compound, system, theory, remark, "d_Hf-N (new bond, product state) [Å]"
amorphous HfO2 with 6.7 OH per 100 Å² of surface, "reaction OH* + imidazole → N2C3H3* + H2O, 1.19 nm² surface unit cell", r²SCAN+rVV10, one patch of a glass that a learned potential made; other bonds change too, 2.28